First-principles data

| formula | space group | system | theory | result | experiment |
|---|---|---|---|---|---|
| Ge2Na6Zn | C2/m, monoclinic | - | r2SCAN meta-GGA | ρ 2.612 g/cm³; mean distance to the closest neighbouring atom 2.817 angstrom; lattice parameter along the a axis 9.673 angstrom; lattice parameter b 5.190 angstrom; c 8.964 angstrom; lattice parameter β (conventional cell) 100.0 ° | - |
| cubic cadmium fluoride | - | -4.5% uniaxial strain along [110] | DFT (PBEsol) | ρ 6.411 g/cm³; mean distance to the closest neighbouring atom 2.290 angstrom; minimum first-shell coordination distance d_min of F 2.290 angstrom; maximum first-shell F–neighbour separation r_max 2.375 angstrom; average transverse strain 1.912 % | unstrained CdF2 (fluorite, Fm-3m): density 6.34 g/cm³ (single crystal, 297.65 K) |
| LuYIn2O6 | Imm2 | - | r2SCAN meta-GGA | ρ 7.405 g/cm³; mean distance to the closest neighbouring atom 2.127 angstrom; lattice parameter along the a axis 5.712 angstrom; lattice parameter b 8.428 angstrom; c 5.492 angstrom; average of the 6 shortest interatomic distances from the In site 2.165 angstrom | - |
| O6PbSr2Ti | Amm2, orthorhombic | - | r2SCAN meta-GGA | ρ 6.300 g/cm³; mean distance to the closest neighbouring atom 2.076 angstrom; lattice parameter along the a axis 8.051 angstrom; lattice parameter b 5.828 angstrom; c 5.913 angstrom; average of the 11 shortest interatomic distances from the Sr site 2.883 angstrom | - |
| Mn3O4 | F-43m | - | DFT (PBE) | ρ 4.869 g/cm³; mean distance to the closest neighbouring atom 2.025 angstrom; lattice parameter along the a axis 8.547 angstrom; average distance from the Mn site to its first coordination shell 2.037 angstrom | Mn3O4 (hausmannite (alpha), I41/amd): density 4.84 g/cm³ |
| CsCl-type TlI | Pm-3m | - | DFT (PBEsol) | ρ 7.810 g/cm³; mean distance to the closest neighbouring atom 3.577 angstrom; lattice parameter along the a axis 4.130 angstrom; average of the 8 shortest interatomic distances from the I site 3.577 angstrom | density 7.45 g/cm³ (red cubic), a = 4.2 Å (cP2) |
| GeF2 (germanium difluoride) | Pnma, orthorhombic | - | DFT (PBEsol) | ρ 4.014 g/cm³; mean distance to the closest neighbouring atom 1.955 angstrom; lattice parameter b 3.455 angstrom; average of the 7 shortest interatomic distances from the Ge site 2.445 angstrom | GeF2 (orthorhombic, P212121): density 3.64 g/cm³ (298 K) |
| F6KRbV | F-43m, cubic | - | DFT (PBEsol) | ρ 2.637 g/cm³; mean distance to the closest neighbouring atom 2.089 angstrom; lattice parameter along the a axis 9.000 angstrom; average of the 6 shortest interatomic distances from the Rb site 2.652 angstrom | - |
| CGePb2 | P3m1, trigonal | - | DFT (PBE) | ρ 8.057 g/cm³; mean distance to the closest neighbouring atom 2.447 angstrom; lattice parameter along the a axis 4.099 angstrom; c 7.068 angstrom; average distance from the Pb site to its first coordination shell 2.420 angstrom | - |
| Cd4S2SeTe | P3m1, trigonal | P3m1 order with 30% unlike pairs | DFT (PBEsol) | ρ 5.415 g/cm³; mean distance to the closest neighbouring atom 2.574 angstrom; lattice parameter along the a axis 4.268 angstrom; c 28.00 angstrom | - |
| La2MnO6Ti | Fm-3m, cubic | - | DFT (PBEsol) | ρ 7.004 g/cm³; mean distance to the closest neighbouring atom 2.066 angstrom; lattice parameter along the a axis 7.674 angstrom; average of the 6 shortest interatomic distances from the Mn site 1.899 angstrom | - |
| WSe2 | Pa-3 | - | rev-vdW-DF2 | ρ 9.473 g/cm³; mean distance to the closest neighbouring atom 2.552 angstrom; lattice parameter along the a axis 6.211 angstrom; shortest interatomic distance involving W 2.552 angstrom | WSe2 (P63/mmc): density 9.2 g/cm³ |
| Ga2NSb | P3m1 | - | DFT (PBE) | ρ 5.721 g/cm³; mean distance to the closest neighbouring atom 2.216 angstrom; lattice parameter along the a axis 3.768 angstrom; c 12.99 angstrom; average of the 4 shortest interatomic distances from the Sb site 2.611 angstrom | - |
| AlCNi3 | Pm-3m, cubic | -1.5% biaxial strain in the (001) plane | DFT (PBE) | ρ 6.785 g/cm³; mean distance to the closest neighbouring atom 2.022 angstrom; minimum first-shell coordination distance d_min of Ni 1.858 angstrom; maximum first-shell Ni–neighbour separation r_max 1.905 angstrom; strain perpendicular to the (001) plane 0.978 % | - |
| GdB6 | Pm-3m | - | DFT (PBE) | ρ 5.300 g/cm³; mean distance to the closest neighbouring atom 1.836 angstrom; lattice parameter along the a axis 4.113 angstrom; average of the 24 shortest interatomic distances from the Gd site 3.022 angstrom | density 5.32 g/cm³ (cubic, theoretical density), a = 4.13 Å (CaB6 type (D21)) |
| Fe6NbSn6 | P6/mmm, hexagonal | - | DFT (PBEsol) | ρ 9.060 g/cm³; mean distance to the closest neighbouring atom 2.667 angstrom; lattice parameter along the a axis 5.251 angstrom; c 8.751 angstrom; average distance from the Sn site to its first coordination shell 2.706 angstrom | - |